r²SCAN+U shifted to the HSE06 gap run on szmikite (MnSO4·H2O) finished: energy at which direct absorption first reaches 1 per micrometre = 6.35 eV, computed absorption threshold measured from the band-gap energy = 0.71 eV, energy at which direct absorption first reaches 10 per micrometre = 7.61 eV, 589 nm absorption coefficient due to k-conserving transitions = 0.00 per μm, limiting efficiency of a 0.5-micrometre-thick solar cell based on the direct absorption spectrum = 0.0 %
r²SCAN+rVV10 shifted to the HSE06 gap run on K6ICl5 (C2/m) finished: energy at which direct absorption first reaches 1 per micrometre = 5.75 eV, computed absorption threshold measured from the band-gap energy = 0.08 eV, energy at which direct absorption first reaches 10 per micrometre = 6.85 eV, 589 nm absorption coefficient due to k-conserving transitions = 0.00 per μm, limiting efficiency of a 0.5-micrometre-thick solar cell based on the direct absorption spectrum = 0.0 %
r²SCAN+U+rVV10 shifted to the HSE06 gap run on K2CrCl4 (P4/mmm) finished: energy at which direct absorption first reaches 1 per micrometre = 5.46 eV, computed absorption threshold measured from the band-gap energy = 0.72 eV, energy at which direct absorption first reaches 10 per micrometre = 5.50 eV, 589 nm absorption coefficient due to k-conserving transitions = 0.00 per μm, limiting efficiency of a 0.5-micrometre-thick solar cell based on the direct absorption spectrum = 0.0 %
r²SCAN shifted to the HSE06 gap run on RbTlBeF4 (P21/m) finished: energy at which direct absorption first reaches 1 per micrometre = 6.17 eV, computed absorption threshold measured from the band-gap energy = 0.07 eV, energy at which direct absorption first reaches 10 per micrometre = 6.27 eV, 589 nm absorption coefficient due to k-conserving transitions = 0.00 per μm, limiting efficiency of a 0.5-micrometre-thick solar cell based on the direct absorption spectrum = 0.0 %
r²SCAN shifted to the HSE06 gap run on Ca2AlVO6 (C2/m) finished: energy at which direct absorption first reaches 1 per micrometre = 3.03 eV, computed absorption threshold measured from the band-gap energy = 0.23 eV, energy at which direct absorption first reaches 10 per micrometre = 3.36 eV, 589 nm absorption coefficient due to k-conserving transitions = 0.00 per μm, limiting efficiency of a 0.5-micrometre-thick solar cell based on the direct absorption spectrum = 4.5 %
r²SCAN+rVV10 shifted to the HSE06 gap run on C19H12BrN (P-1) finished: energy at which direct absorption first reaches 1 per micrometre = 3.39 eV, computed absorption threshold measured from the band-gap energy = 0.03 eV, energy at which direct absorption first reaches 10 per micrometre = 3.41 eV, 589 nm absorption coefficient due to k-conserving transitions = 0.00 per μm, limiting efficiency of a 0.5-micrometre-thick solar cell based on the direct absorption spectrum = 1.7 %
r²SCAN+rVV10 shifted to the HSE06 gap run on C12H16Br2CuN4O4 (P21/c) finished: energy at which direct absorption first reaches 1 per micrometre = 4.82 eV, computed absorption threshold measured from the band-gap energy = 0.88 eV, energy at which direct absorption first reaches 10 per micrometre = 5.50 eV, 589 nm absorption coefficient due to k-conserving transitions = 0.00 per μm, limiting efficiency of a 0.5-micrometre-thick solar cell based on the direct absorption spectrum = 0.0 %
r²SCAN shifted to the HSE06 gap run on Rb2Zn2O3 (C2/m) finished: energy at which direct absorption first reaches 1 per micrometre = 3.12 eV, computed absorption threshold measured from the band-gap energy = 0.05 eV, energy at which direct absorption first reaches 10 per micrometre = 4.27 eV, 589 nm absorption coefficient due to k-conserving transitions = 0.00 per μm, limiting efficiency of a 0.5-micrometre-thick solar cell based on the direct absorption spectrum = 3.3 %
r²SCAN+rVV10 shifted to the HSE06 gap run on TlCaLaBr6 (P-31c) finished: energy at which direct absorption first reaches 1 per micrometre = 4.95 eV, computed absorption threshold measured from the band-gap energy = 0.42 eV, energy at which direct absorption first reaches 10 per micrometre = 5.23 eV, 589 nm absorption coefficient due to k-conserving transitions = 0.00 per μm, limiting efficiency of a 0.5-micrometre-thick solar cell based on the direct absorption spectrum = 0.0 %
r²SCAN+rVV10 shifted to the HSE06 gap run on Cs2LiRhCl6 (P-3m1) finished: energy at which direct absorption first reaches 1 per micrometre = 3.63 eV, computed absorption threshold measured from the band-gap energy = 0.20 eV, energy at which direct absorption first reaches 10 per micrometre = 4.80 eV, 589 nm absorption coefficient due to k-conserving transitions = 0.00 per μm, limiting efficiency of a 0.5-micrometre-thick solar cell based on the direct absorption spectrum = 0.9 %
r²SCAN+U shifted to the HSE06 gap run on SrV4O9 (P4/n) finished: energy at which direct absorption first reaches 1 per micrometre = 4.27 eV, computed absorption threshold measured from the band-gap energy = 0.27 eV, energy at which direct absorption first reaches 10 per micrometre = 5.71 eV, 589 nm absorption coefficient due to k-conserving transitions = 0.00 per μm, limiting efficiency of a 0.5-micrometre-thick solar cell based on the direct absorption spectrum = 0.0 %
r²SCAN+rVV10 shifted to the HSE06 gap run on RbK2InCl6 (R3) finished: energy at which direct absorption first reaches 1 per micrometre = 5.49 eV, computed absorption threshold measured from the band-gap energy = 0.16 eV, energy at which direct absorption first reaches 10 per micrometre = 5.71 eV, 589 nm absorption coefficient due to k-conserving transitions = 0.00 per μm, limiting efficiency of a 0.5-micrometre-thick solar cell based on the direct absorption spectrum = 0.0 %
r²SCAN shifted to the HSE06 gap run on LiMgAlH6 (P42nm) finished: energy at which direct absorption first reaches 1 per micrometre = 5.44 eV, computed absorption threshold measured from the band-gap energy = 0.68 eV, energy at which direct absorption first reaches 10 per micrometre = 5.70 eV, 589 nm absorption coefficient due to k-conserving transitions = 0.00 per μm, limiting efficiency of a 0.5-micrometre-thick solar cell based on the direct absorption spectrum = 0.0 %
r²SCAN shifted to the HSE06 gap run on LiCaAlH6 (P-31c) finished: energy at which direct absorption first reaches 1 per micrometre = 4.67 eV, computed absorption threshold measured from the band-gap energy = 0.76 eV, energy at which direct absorption first reaches 10 per micrometre = 5.09 eV, 589 nm absorption coefficient due to k-conserving transitions = 0.00 per μm, limiting efficiency of a 0.5-micrometre-thick solar cell based on the direct absorption spectrum = 0.0 %
r²SCAN+rVV10 shifted to the HSE06 gap run on Cs2YP2S7 (C2) finished: energy at which direct absorption first reaches 1 per micrometre = 3.61 eV, computed absorption threshold measured from the band-gap energy = 0.31 eV, energy at which direct absorption first reaches 10 per micrometre = 4.42 eV, 589 nm absorption coefficient due to k-conserving transitions = 0.00 per μm, limiting efficiency of a 0.5-micrometre-thick solar cell based on the direct absorption spectrum = 1.1 %
r²SCAN+rVV10 shifted to the HSE06 gap run on TiP2H8Br6 (P-3m1) finished: energy at which direct absorption first reaches 1 per micrometre = 2.87 eV, computed absorption threshold measured from the band-gap energy = 0.11 eV, energy at which direct absorption first reaches 10 per micrometre = 3.01 eV, 589 nm absorption coefficient due to k-conserving transitions = 0.00 per μm, limiting efficiency of a 0.5-micrometre-thick solar cell based on the direct absorption spectrum = 6.0 %